Simulation summary

Compound	System	Method	Remark	Result
amorphous InGaO_x (In/Ga = 1/5)	Ga atom (bonded to 5 O; 2.74 Å from the defect) at interstitial H (charge +1; as a hydroxyl; nearest metals Ga at 2.5 Å, In at 2.6 Å, Ga at 2.6 Å, Ga at 2.7 Å and In at 2.8 Å)	DFT-r2SCAN	such values missed their lab check; a learned potential made the glass	C_Q(⁷¹Ga) 9.3 MHz; EFG asymmetry parameter η 0.23
amorphous Ga$_{2}$O$_{3}$ (a-Ga$_{2}$O$_{3}$)	Ga atom (bonded to 4 O; 3.74 Å from the defect) at interstitial H (charge -1; as H on metal; nearest metals Ga at 1.6 Å, Ga at 2.5 Å, Ga at 3.0 Å, Ga at 3.2 Å and Ga at 3.3 Å)	LAK on r2SCAN geometries	such values missed their lab check; a learned potential made the glass; usually not the lowest form at this charge; includes a lasting rearrangement of the glass	C_Q(⁷¹Ga) -13.8 MHz
amorphous GaZnO_x (Ga/Zn = 5/1)	Ga atom (bonded to 5 O; to 6 O without the defect; 2.43 Å from the defect) at an O vacancy with two H 2.7 and 4.2 Å away (charge +2; as one H on metal and a hydroxyl; the missing O was bonded to 3 Ga; the metals nearest to the vacant site are Ga at 2.0 Å, Ga at 2.1 Å, Ga at 2.4 Å, Ga at 2.8 Å and Ga at 3.4 Å)	HSE06 on r2SCAN geometries	such values missed their lab check; a learned potential made the glass	C_Q(⁷¹Ga) 10.0 MHz
amorphous InGaO_x (In/Ga = 1/2)	Ga atom (neighbours O at 1.81, 1.84, 1.85 and 1.85 Å; nearest metal In at 3.07 Å; 2.44 Å from the defect) at interstitial H (charge +1; as a hydroxyl; nearest metals Ga at 2.4 Å, In at 2.8 Å, Ga at 2.8 Å, In at 3.0 Å and Ga at 3.1 Å)	HSE06 on r2SCAN geometries	such values missed their lab check; a learned potential made the glass	C_Q(⁷¹Ga) -13.9 MHz; EFG asymmetry parameter η 0.69
amorphous In-Ga-Zn-O (In:Ga:Zn = 1:4:1)	Ga atom (bonded to 4 O; to 5 O without the defect; 3.84 Å from the defect) at interstitial H (charge -1; as a hydroxyl; nearest metals Zn at 2.4 Å, Ga at 2.5 Å, In at 2.6 Å, Zn at 2.7 Å and Zn at 2.7 Å)	DFT-r2SCAN	such values missed their lab check; a learned potential made the glass; it may ionize in a larger cell; metals trap two of the electrons, and in HSE06 such forms are almost never as stable as charge +1	C_Q(⁷¹Ga) 21.8 MHz; EFG asymmetry parameter η 0.30
amorphous In-Ga oxide (In:Ga = 2:1)	Ga atom (bonded to 5 O at 1.84 to 2.16 Å), defect-free, quenched sample 3	r2SCAN with semicore states	such values missed their lab check; a learned potential made the glass	C_Q(⁷¹Ga) -28.7 MHz
amorphous In-Ga-Zn oxide (In:Ga:Zn = 3:2:1)	Ga atom (bonded to 5 O at 1.83 to 2.08 Å), defect-free, quenched sample 5	LAK on r2SCAN geometries	such values missed their lab check; a learned potential made the glass	C_Q(⁷¹Ga) -28.8 MHz
amorphous GaZnO_x (Ga/Zn = 2/1)	Ga atom (neighbours O at 1.83, 1.84, 1.85 and 1.88 Å; nearest metal Zn at 3.09 Å; 2.07 Å from the defect) at an O vacancy (charge +2; the missing O was bonded to 3 Ga; nearest metals Ga at 2.1 Å, Ga at 2.1 Å, Ga at 2.6 Å, Ga at 2.8 Å and Zn at 2.9 Å)	DFT-r2SCAN	such values missed their lab check; a learned potential made the glass	C_Q(⁷¹Ga) 16.5 MHz; EFG asymmetry parameter η 0.53